Simulation summary

Q: What does r2SCAN+rVV10 give for the point defect Br_Cl in Sb₄O₅Cl₂ in P2₁/c (site fraction 1/8) (remark: doubtful: it includes the strain energy of another functional's geometry)?
A: The substitutional energy is 0.31 eV.

Q: What does HSE06 give for Co substituting for Mo in γ-MoC in P-6m2 (1 in 18)?
A: The substitutional energy is 3.58 eV.

Q: What does r2SCAN+rVV10 give for Ti substituting for Zr in ZrRuI6 in P31m (1 in 6) (remark: doubtful: it includes the strain energy of another functional's geometry)?
A: The substitutional energy is 0.99 eV.

Task: estimate the LDA result for the point defect S_C in Zr₄CN₃ in P4/mmm (site fraction 1/4) (remark: doubtful: it includes the strain energy of another functional's geometry).
Answer: substitutional energy 0.00 eV

Q: What does r2SCAN+rVV10 give for the point defect S_Te in Y₂BiTe in R3̄m (site fraction 1/7)?
A: The substitutional energy is -1.05 eV.

Task: estimate the r2SCAN result for the point defect Gd_Nb (site 2 of 2) in β-BiNbO₄ (site fraction 1/4).
Answer: substitutional energy 1.75 eV

Q: What does N12 give for the point defect Co_Ge in orthorhombic CuGeO₃ in Pmma (site fraction 1/6) (remark: not the ground state; doubtful: it includes the strain energy of another functional's geometry)?
A: The substitutional energy is 3.29 eV.

Task: estimate the HSE06 result for S substituting for As (site 2 of 3) in In5PAs3Sb in C2 (1 in 9) (remark: doubtful: it includes the strain energy of another functional's geometry).
Answer: substitutional energy 0.42 eV

Q: What does HSE06 give for the point defect Fe_Al (site 1 of 2) in D022 TaAl₃ in I4/mmm (site fraction 1/27)?
A: The substitutional energy is 0.61 eV.

Q: What does HSE06 give for the point defect I_Te (site 3 of 3) in MgZn₂Te₃ in Cc (site fraction 1/18)?
A: The substitutional energy is 1.76 eV.

Task: estimate the r2SCAN+D3(BJ) result for Al substituting for In in Nb3In in Pm-3n (1 in 8).
Answer: substitutional energy -0.69 eV

Task: estimate the r2SCAN+rVV10 result for the point defect Au_Pt (next to 4 Al, 4 Ni and 4 Pt) in Pt₄Ni₃Al₂ in C2/m (site fraction 1/16).
Answer: substitutional energy 0.80 eV